First-principles data

With TPSS, we obtain for TiTaC2 (R3m) (ε_biax = +2% in the (0001) plane) a density of states within about 0.2 eV of the Fermi level of 0.347 states/eV per atom and a mean Fermi velocity of 4.887 10⁵ m/s. With PET-OMat-S (machine-learned potential), we obtain for Ir4Ni4Ge3Si5 (Pm) (+1.8% [100]/[001] shear strain) an energy relative to the unstrained cell of 1.355 meV/atom and a shear stress of 1.748 GPa. With rVV10, we obtain for alpha′-Ag3In (remark: without LO-TO splitting) a top optical phonon of 141 cm⁻¹. Calculations on LiFeF4 (I41/amd) (at 2.5 GPa) with DFT (PBE) (remark: not the ground state) yield a largest spin moment on one atom of 3.816 μB. Calculations on AlBNSb (Cm) (-2.25% uniaxial strain along [010], other dimensions held) with DFT (PBEsol) yield a density of states within about 0.2 eV of the Fermi level of 0.303 states/eV per atom. Calculations on Au2Cu (P-3m1) (+1.5% biaxial strain in the (0001) plane) with SevenNet-l3i5 (machine-learned potential) yield an energy relative to the unstrained cell of 3.033 meV/atom and a mean in-plane stress, positive in tension of 1.955 GPa. With SevenNet-l3i5 (machine-learned potential), we obtain for RuCo (Pm) (ε_biax = -0.75% in the (001) plane) an energy relative to the unstrained cell of 1.859 meV/atom and a mean in-plane stress, positive in tension of -3.300 GPa. With DFT (PBE), we obtain for Zn2In2O5 (P63/mmc) an elastic Debye temperature of 377.1 K. With GW (G0W0 from PBEsol), we obtain for Y2O2Te (I4/mmm) a calculated smallest direct gap of 3.252 eV. Calculations on In2Al2N3P (Pmm2) (ε_biax = +0.75% in the (001) plane) with DFT (PBEsol) yield a density of states within about 0.2 eV of the Fermi level of 0.079 states/eV per atom, an energy relative to the unstrained cell of 0.656 meV/atom and a mean in-plane stress, positive in tension of 1.041 GPa. With r2SCAN meta-GGA, we obtain for Ti2MnFe (P4/mmm) (remark: doubtful: it includes the strain energy of another functional's geometry) an energy of formation of -0.18 eV per atom. With DFT (PBEsol), we obtain for Hf2Nb2VN5 (I4/mmm) a volume of 10.5 Å³ per atom. With DFT (PBEsol), we obtain for a sheet of LaYTe6 (+3% biaxial strain in its plane) a mean distance to the nearest neighbour of 3.176 Å, a height between the outermost atoms of 9.025 Å, a shortest distance from Y to its first shell of neighbours of 3.156 Å and a longest distance from Y to its first shell of neighbours of 3.279 Å. Calculations on CdPbPCl (P3m1) with DFT-LDA yield a volume of 23.2 Å³ per atom. With DFT (PBEsol), we obtain for TiNiSi4 (Amm2) (at 2.5 GPa) a calculated band gap of 0.00 eV. Calculations on NaAgHgTe2 (P-4m2) with PBE0 yield a calculated band gap of 1.09 eV. With DFT (PBE), we obtain for rocksalt ZrC (Fm-3m) (at 5 GPa) a density of states within about 0.2 eV of the Fermi level of 0.151 states/eV per atom and a mean Fermi velocity of 5.658 10⁵ m/s. Calculations on PbTiSe3 (R3m) with rev-vdW-DF2 yield a density of 6.562 g/cm³, a mean distance to the nearest neighbour of 2.667 Å, a lattice constant a of 3.744 Å, a lattice constant c of 30.77 Å and a mean distance from the Se site to its 3 nearest neighbours of 2.660 Å. Calculations on tetragonal CsReO4 (I41/amd) with vdW-DF yield an energy of formation of -2.25 eV per atom. Experiment gives CsReO4 (Pnma) a formation enthalpy of -1076 kJ/mol (298 K). With DFT (PBEsol), we obtain for Ti3Ag (Pm-3m) (remark: doubtful) a mean Fermi velocity of 1.695 10⁵ m/s. With DFT (PBEsol), we obtain for Ag2Cu3NiSn2 (Pm) (+1% uniaxial strain along [001]) a density of states within about 0.2 eV of the Fermi level of 0.353 states/eV per atom, an energy relative to the unstrained cell of 0.509 meV/atom and a uniaxial stress, positive in tension of 1.064 GPa. Calculations on BaSrHf2O6 (P4/mmm) (-1% [010] uniaxial strain) with DFT (PBE) (remark: doubtful) yield a hole mass (harmonic mean over directions) of 1.235 m_e. With DFT (PBEsol), we obtain for In3GaN3Sb (Pm) a volume of 18.9 Å³ per atom. Calculations on FePd4 (R-3m) with EAM (force field) yield an elastic constant C44 of 45.51 GPa, a Poisson's ratio (Hill average) of 0.370, a longitudinal speed of sound in a polycrystal of 4.787 km/s, a transverse speed of sound in a polycrystal of 2.176 km/s and an elastic Debye temperature of 301.7 K. Calculations on matlockite (PbFCl) (P4/nmm) (ε_biax = -2% in the (100) plane) with DFT (PBEsol) yield a lowest optical phonon at the zone centre (negative if imaginary) of 45.40 cm⁻¹, a mean electronic relative permittivity of 4.854 and a long-wavelength refractive index (mean over directions) of 2.203. In experiments on unstrained PbFCl (matlockite, P4/nmm), the refractive index is 2.1 (at 589 nm). Calculations on TaAs (I41md) with DFT (PBE) yield a shear modulus (Hill average) of 89.67 GPa, a Young's modulus (Hill average) of 230.0 GPa, an elastic constant C11 of 283.2 GPa, an elastic constant C12 of 154.8 GPa, an elastic constant C13 of 122.2 GPa and an elastic constant C33 of 236.3 GPa. Calculations on Sr2Mn6As5 (I4/mmm) with DFT (PBE) yield a largest spin moment on one atom of 3.410 μB. With PBE+D3(BJ), we obtain for InOBr (Pmmn) (+3% [010] uniaxial strain) a longest distance from In to its first shell of neighbours of 2.247 Å and a mean transverse strain of -0.909 %. Calculations on CoNiCu2 (Pmm2) (under uniaxial strain of +1.5% in the [001] direction, other dimensions fixed) with r2SCAN meta-GGA yield a calculated band gap of 0.00 eV. Calculations on SnGe3S2Se2 (Imm2) with rev-vdW-DF2 yield a lattice constant a of 5.643 Å, a lattice constant b of 5.675 Å, a lattice constant c of 11.41 Å, a density of 5.079 g/cm³ and a mean distance to the nearest neighbour of 2.613 Å. Calculations on CdPbSe2 (P4mm) (at 1 GPa) with r²SCAN+rVV10 yield a volume of 26.7 Å³ per atom. Calculations on SiGe9 (R3m) with DFT (PBEsol) yield an energy of formation of 0.01 eV per atom.